vanadium aluminum carbide in P6_3/mmc, #194, iridium dopant on a carbon site by DFT (r2SCAN) (remark: not checked against measurements) → dissolution energy of Ir with bulk Ir and diamond as reference states 5.43 eV
Ta2C in P-3m1, interstitial Pd by PBEsol on r2SCAN geometries (remark: not checked against measurements) → dissolution energy of Pd, referenced to bulk Pd 5.39 eV
an extra Ca atom in amorphous La2Si2O7, charge +2, Fermi level at mid-gap, mean over cells' lowest sites by DD-PBE0 on r2SCAN geometries (remark: not checked against measurements; a learned potential made the glass) → formation energy with μ_Ca set to the energy of an isolated Ca atom -6.29 eV
RuSi in Pm-3m, interstitial Br, most stable site, Br taken from HBr with release of H2 by RPBE on rescaled r2SCAN geometries (remark: not checked against measurements; the small cell strains the interstitial, raising its energy) → solution energy without ZPE correction 10.80 eV, ZPE-corrected solution energy (ZPE from r2SCAN) 10.81 eV
nickel disilicide in Fm-3m, #225, lithium dopant on a silicon site by RPBE on r2SCAN geometries (remark: not checked against measurements; may not be converged with the cell's size) → defect formation energy of dissolved Li, chemical potentials fixed by bulk Li and bulk Si -0.78 eV
trinickel aluminide in Pm-3m, #221, iodine trapped by the nickel vacancy, 11 Ni and 1 Al neighbouring I, after migration of one Al from its own sublattice to that of Ni, energy to create the vacancy included, I supplied by I2 gas, Ni removed to a pure Ni reservoir by RPBE on rescaled r2SCAN geometries (remark: not checked against measurements; run without spin, though r2SCAN would give the crystal moments) → solution energy without ZPE correction 3.07 eV, ZPE-corrected solution energy (ZPE from r2SCAN) 3.09 eV
vanadium nitride in P-6m2, #187, bismuth dopant on a vanadium site by RPBE on r2SCAN geometries (remark: not checked against measurements) → defect formation energy of dissolved Bi, chemical potentials fixed by bulk Bi and bulk V 9.17 eV
ZrC in Fm-3m, interstitial Sb by DFT (r2SCAN) (remark: not checked against measurements; it pushes an atom of C off its site) → dissolution energy of Sb, referenced to bulk Sb 8.14 eV